First-principles data

* cubic ruthenium monosilicide (Pm-3m), W diffusion by exchange with a vacancy, substitutional on the Si site, paired with V_Si: r²SCAN Bader charge on W at the saddle point 0.17 e, transition-state tungsten magnetic moment 0 μB, V_rel (saddle point) 9.5 Å^3, minimum W-Si distance at the transition state 2.33 Å, minimum W-Ru distance at the transition state 2.41 Å
* bare monoclinic HfO2(-111), W atom (in F5W; bonded to 5 F, and to 2 O of the surface) of the adsorbed product of the step WF6 → WF5* + F*, coverage 0.76 per nm²: r2SCAN on r2SCAN+rVV10 geometries (remark: the product may have lower forms; less sure, as electrons probably drifted into a level that the hole pulls down) Bader charge of W with the core hole (hole charge included) 3.06 e, adsorbate Bader electron gain in the core-hole state (overstates charge transfer) 0.69
* pristine W(110), surface W atom (bonded to 10 W, and to C of the adsorbate; level with the adsorbate-free surface's top heavy atom; one of 3 alike) beside the adsorbed product of the step AlMe* → Al* + Me* (earlier: AlMe3 monomer dissociates at its bond to Me, then the fragment gives Me to the face), adsorbed at a surface density of 0.88 × 10¹⁴ per cm²: r2SCAN on r2SCAN+rVV10 geometries (remark: the product may have lower forms) W Bader charge (ground state) 0.20 e, Bader charge of W with the core hole (hole charge included) -0.39 e
* W atom dissolved interstitially in amorphous Si₃N₄, q = 0 e, averaged over the simulation cells: r²SCAN (remark: a learned potential made the glass; the guest binds to a flaw of the glass in some cells) Bader charge of W at the start of migration 1.09 e, total spin moment at the initial state (IS) of the hop 1 μB, shortest interatomic distance to W in the initial state of migration 2.00 Å, E_strain of the glass (initial state of migration) 6.59 eV